Computed values

We ran r²SCAN on tetragonal CoTi3Cu4 (P4mm) (shear strain of +1.8% between the [110] and [001] directions) and found that its mean distance to the nearest neighbour is 2.550 Å, its shortest distance from Ti to its first shell of neighbours is 2.582 Å and its longest distance from Ti to its first shell of neighbours is 2.887 Å.
We ran LDA on WC-type MoC (-2% uniaxial strain parallel to [1-100]) and found that its volume is 10 Å³/atom.
When hexagonal YAgAl (P6_3/mmc) is calculated with r²SCAN, the volume is 22 Å³/atom.
We ran vdW-DF-cx on monoclinic C4H10N2S4 (P2_1/c) (pressure: 2 GPa) and found that its volume is 11 Å³/atom.
When triclinic C32H30O8S2 (P-1) is calculated with HSE06+D3(BJ) (remark: doubtful: the k-points may have missed a band edge, or a crossing of bands), the mean electron mass is 3.90 m_e.
We ran r2SCAN+rVV10 on monoclinic ordered Zr0.25Ti0.75O2 (Pm) (-1.2% uniaxial strain parallel to [010]) and found that its mean electron mass is 4.62 m_e.
When Ru2CoNiAl4 (P4mm) (on the lattice of Ru2PtNiAl4) is calculated with TM, the density of states within about 0.2 eV of the Fermi level is 0.585 states/eV per atom.
When tetragonal Al2GeS (I-42d) (pressure: 4 GPa) is calculated with optB88-vdW, the calculated band gap is 1.2 eV.
We ran GGA-PBEsol on cubic Mn8CoNi3Al4 (P-43m) (remark: doubtful) and found that its net moment is 0.4 μB/atom.
We ran r2SCAN+D3(BJ) on Mo2V2STe7 (P3m1) and found that its volume is 25 Å³/atom.
We ran GGA-PBEsol on a two-dimensional structure of NbSe2Cl2 (uniaxial ΔL/L0 = -1% along the in-plane direction orthogonal to a shortest lattice vector) and found that its mean electron mass is 1.45 m_e.
We ran PET-OMat-S (machine-learned potential) on HfWO5 (Cm) and found that its lowest optical phonon at the zone centre (negative if imaginary) is 34.50 cm⁻¹.
We ran PBEsol+DMFT on Pd3Nb2S8 (P-3m1) and found that its largest lasting moment of a d shell in the paramagnet is 0.038 μB and its largest instantaneous moment of a d shell is 1.647 μB.
When tetragonal Mg5RhAg (P4/mmm) is calculated with PET-OMAD-S (machine-learned potential), the elastic constant C44 is 34.67 GPa, the Poisson's ratio (Hill average) is 0.294, the longitudinal speed of sound in a polycrystal is 4.758 km/s, the transverse speed of sound in a polycrystal is 2.568 km/s and the elastic Debye temperature is 317.6 K.
We ran r²SCAN on cubic CeGaO3 (Pm-3m) (remark: doubtful: the run may have ended in a false, metastable or unconverged electronic or spin state) and found that its onset of strong absorption (10 per μm) is 3.811 eV, its reflectance at 589 nm is 14.66 %, its refractive index at 589 nm is 2.241, its extinction coefficient at 589 nm is 0.000, its refractive index at 193 nm is 2.578 and its extinction coefficient at 193 nm is 0.775.
When triclinic C4H9NO2Se (P-1) is calculated with r²SCAN, the calculated smallest direct gap is 4.382 eV.